Computed values

According to r²SCAN, Y4Ag2GaAl (space group R-3m) has an electric field gradient (EFG) Vzz at silver nuclei of 0.46 ×10²¹ V/m², an asymmetry parameter η of the Ag EFG tensor of 0.00, an electric field gradient (EFG) Vzz at gallium nuclei of 0.07 ×10²¹ V/m², an asymmetry parameter η of the Ga EFG tensor of 0.00, a Ga quadrupolar coupling constant CQ (absolute value) of 0.297 MHz and a highest nuclear quadrupole resonance frequency of gallium of 0.149 MHz.
According to r²SCAN, YSc₂Cu₂Ga₂ intermetallic (space group No. 166) has an electric field gradient (EFG) Vzz at yttrium nuclei of -4.66 ×10²¹ V/m², an asymmetry parameter η of the Y EFG tensor of 0.00, an electric field gradient (EFG) Vzz at scandium nuclei of 1.31 ×10²¹ V/m², an asymmetry parameter η of the Sc EFG tensor of 0.00, a Sc quadrupolar coupling constant CQ (absolute value) of 6.98 MHz and a highest nuclear quadrupole resonance frequency of scandium of 1.50 MHz.
At the r²SCAN level, LaPtCuGa2 (space group P4/nmm) shows an electric field gradient (EFG) Vzz at lanthanum nuclei of 0.99 ×10²¹ V/m², an asymmetry parameter η of the La EFG tensor of 0.00, a La quadrupolar coupling constant CQ (absolute value) of 4.94 MHz, a highest nuclear quadrupole resonance frequency of lanthanum of 1.06 MHz, an electric field gradient (EFG) Vzz at copper nuclei of -0.07 ×10²¹ V/m² and an asymmetry parameter η of the Cu EFG tensor of 0.00.
At the r²SCAN level, VMo₂Cr intermetallic (space group No. 123) shows an electric field gradient (EFG) Vzz at vanadium nuclei of -0.51 ×10²¹ V/m², an asymmetry parameter η of the V EFG tensor of 0.00, a V quadrupolar coupling constant CQ (absolute value) of 0.640 MHz, a highest nuclear quadrupole resonance frequency of vanadium of 0.137 MHz, an electric field gradient (EFG) Vzz at molybdenum nuclei of 1.32 ×10²¹ V/m² and an asymmetry parameter η of the Mo EFG tensor of 0.60.
At the r2SCAN+U level, CuCr₃O₈ (copper chromium oxide) (space group No. 12) shows an electric field gradient (EFG) Vzz at copper nuclei of 2.26 ×10²¹ V/m², an asymmetry parameter η of the Cu EFG tensor of 0.95, a Cu quadrupolar coupling constant CQ (absolute value) of 12.0 MHz and a highest nuclear quadrupole resonance frequency of copper of 6.87 MHz.
At the r²SCAN level, LaMg₆Zn₄ intermetallic (space group No. 187) shows an electric field gradient (EFG) Vzz at lanthanum nuclei of -3.32 ×10²¹ V/m², an asymmetry parameter η of the La EFG tensor of 0.00, a La quadrupolar coupling constant CQ (absolute value) of 16.5 MHz and a highest nuclear quadrupole resonance frequency of lanthanum of 3.54 MHz.
According to r²SCAN, LiSr₂Fe₂N₃ (lithium strontium iron nitride) (space group No. 15) has an electric field gradient (EFG) Vzz at lithium nuclei of -0.50 ×10²¹ V/m², an asymmetry parameter η of the Li EFG tensor of 0.02, a Li quadrupolar coupling constant CQ (absolute value) of 0.480 MHz, a highest nuclear quadrupole resonance frequency of lithium of 0.240 MHz, an electric field gradient (EFG) Vzz at strontium nuclei of -5.42 ×10²¹ V/m² and an asymmetry parameter η of the Sr EFG tensor of 0.64.
According to r²SCAN, RaHfF6 (space group R-3m) has an electric field gradient (EFG) Vzz at radium nuclei of 20.9 ×10²¹ V/m², an asymmetry parameter η of the Ra EFG tensor of 0.00, an electric field gradient (EFG) Vzz at hafnium nuclei of -13.6 ×10²¹ V/m², an asymmetry parameter η of the Hf EFG tensor of 0.00, a Hf quadrupolar coupling constant CQ (absolute value) of 1109 MHz and a highest nuclear quadrupole resonance frequency of hafnium of 238 MHz.
According to r2SCAN+rVV10, C₈H₁₈BrLiN₂O₄ (space group No. 43) has an electric field gradient (EFG) Vzz at lithium nuclei of 0.061 ×10²¹ V/m², an asymmetry parameter η of the Li EFG tensor of 0.93, a Li quadrupolar coupling constant CQ (absolute value) of 0.059 MHz, a highest nuclear quadrupole resonance frequency of lithium of 0.034 MHz, an electric field gradient (EFG) Vzz at nitrogen nuclei of -3.38 ×10²¹ V/m² and an asymmetry parameter η of the N EFG tensor of 0.03.
At the r²SCAN level, Pd4Cu5 (space group Immm) shows an electric field gradient (EFG) Vzz at palladium nuclei of 1.19 ×10²¹ V/m², an asymmetry parameter η of the Pd EFG tensor of 0.91, a Pd quadrupolar coupling constant CQ (absolute value) of 19.1 MHz and a highest nuclear quadrupole resonance frequency of palladium of 5.12 MHz.
At the r²SCAN level, Ca₂SnSbN (space group No. 123) shows an electric field gradient (EFG) Vzz at antimony nuclei of -21.5 ×10²¹ V/m², an asymmetry parameter η of the Sb EFG tensor of 0.00, a Sb quadrupolar coupling constant CQ (absolute value) of 283 MHz, a highest nuclear quadrupole resonance frequency of antimony of 84.8 MHz, an electric field gradient (EFG) Vzz at nitrogen nuclei of 6.81 ×10²¹ V/m² and an asymmetry parameter η of the N EFG tensor of 0.00.
At the r²SCAN level, Cu3Te2S2 (space group C2/m) shows an electric field gradient (EFG) Vzz at tellurium nuclei of -57.7 ×10²¹ V/m², an asymmetry parameter η of the Te EFG tensor of 0.09, an electric field gradient (EFG) Vzz at sulfur nuclei of -5.48 ×10²¹ V/m², an asymmetry parameter η of the S EFG tensor of 1, a S quadrupolar coupling constant CQ (absolute value) of 9.19 MHz and a highest nuclear quadrupole resonance frequency of sulfur of 5.30 MHz.
According to r²SCAN, Mn₅Rh₆Si (manganese rhodium silicide) (space group No. 71) has an electric field gradient (EFG) Vzz at silicon nuclei of 0.24 ×10²¹ V/m² and an asymmetry parameter η of the Si EFG tensor of 0.72.
According to r²SCAN, CoRhPd intermetallic (space group No. 63) has an electric field gradient (EFG) Vzz at cobalt nuclei of -2.60 ×10²¹ V/m², an asymmetry parameter η of the Co EFG tensor of 0.53, a Co quadrupolar coupling constant CQ (absolute value) of 26.4 MHz, a highest nuclear quadrupole resonance frequency of cobalt of 5.49 MHz, an electric field gradient (EFG) Vzz at rhodium nuclei of 2.73 ×10²¹ V/m² and an asymmetry parameter η of the Rh EFG tensor of 0.56.
According to r²SCAN, WPd₁₂Ga₃ intermetallic (space group No. 123) has an electric field gradient (EFG) Vzz at tungsten nuclei of 4.74 ×10²¹ V/m² and an asymmetry parameter η of the W EFG tensor of 0.00.
According to r2SCAN+U, LuMnF7 (space group P21/m) has an electric field gradient (EFG) Vzz at lutetium nuclei of 19.6 ×10²¹ V/m², an asymmetry parameter η of the Lu EFG tensor of 0.33, a Lu quadrupolar coupling constant CQ (absolute value) of 1653 MHz, a highest nuclear quadrupole resonance frequency of lutetium of 350 MHz, an electric field gradient (EFG) Vzz at manganese nuclei of -2.39 ×10²¹ V/m² and an asymmetry parameter η of the Mn EFG tensor of 0.08.
At the r²SCAN level, BaSi(AsO₄)₂ (space group No. 12) shows an electric field gradient (EFG) Vzz at arsenic nuclei of -6.08 ×10²¹ V/m², an asymmetry parameter η of the As EFG tensor of 0.06, an As quadrupolar coupling constant CQ (absolute value) of 45.7 MHz and a highest nuclear quadrupole resonance frequency of arsenic of 22.9 MHz.
At the r²SCAN level, Sr₂MgAg₄Al₃ intermetallic (space group No. 115) shows an electric field gradient (EFG) Vzz at strontium nuclei of 1.60 ×10²¹ V/m², an asymmetry parameter η of the Sr EFG tensor of 0.29, a Sr quadrupolar coupling constant CQ (absolute value) of 11.8 MHz, a highest nuclear quadrupole resonance frequency of strontium of 1.95 MHz, an electric field gradient (EFG) Vzz at magnesium nuclei of 0.79 ×10²¹ V/m² and an asymmetry parameter η of the Mg EFG tensor of 0.00.
According to r2SCAN+rVV10, CsK₃Na₂Sb₂ (cesium potassium sodium antimonide) (space group No. 156) has an electric field gradient (EFG) Vzz at cesium nuclei of -4.01 ×10²¹ V/m², an asymmetry parameter η of the Cs EFG tensor of 0.00, a Cs quadrupolar coupling constant CQ (absolute value) of 0.332 MHz and a highest nuclear quadrupole resonance frequency of cesium of 0.071 MHz.
At the r²SCAN level, K₂CaAs₂O₇ (space group No. 14) shows an electric field gradient (EFG) Vzz at calcium nuclei of -0.66 ×10²¹ V/m², an asymmetry parameter η of the Ca EFG tensor of 0.70, a Ca quadrupolar coupling constant CQ (absolute value) of 0.647 MHz and a highest nuclear quadrupole resonance frequency of calcium of 0.132 MHz.
According to r²SCAN, YIr2GaSi (space group P4/nmm) has an electric field gradient (EFG) Vzz at silicon nuclei of -2.38 ×10²¹ V/m² and an asymmetry parameter η of the Si EFG tensor of 0.00.
According to r2SCAN+rVV10, SrAs (strontium arsenide) (space group No. 187) has an electric field gradient (EFG) Vzz at arsenic nuclei of 33.9 ×10²¹ V/m², an asymmetry parameter η of the As EFG tensor of 0.00, an As quadrupolar coupling constant CQ (absolute value) of 255 MHz and a highest nuclear quadrupole resonance frequency of arsenic of 127 MHz.
According to r²SCAN, Ho₂Zn(SO₄)₂(TeO₃)₂ (space group No. 2) has an electric field gradient (EFG) Vzz at sulfur nuclei of 1.68 ×10²¹ V/m², an asymmetry parameter η of the S EFG tensor of 0.69, a S quadrupolar coupling constant CQ (absolute value) of 2.82 MHz and a highest nuclear quadrupole resonance frequency of sulfur of 1.52 MHz.
According to r2SCAN+rVV10, CoPd₃Te₈ (cobalt palladium telluride) (space group No. 12) has an electric field gradient (EFG) Vzz at cobalt nuclei of 1.69 ×10²¹ V/m², an asymmetry parameter η of the Co EFG tensor of 0.28, a Co quadrupolar coupling constant CQ (absolute value) of 17.2 MHz and a highest nuclear quadrupole resonance frequency of cobalt of 3.65 MHz.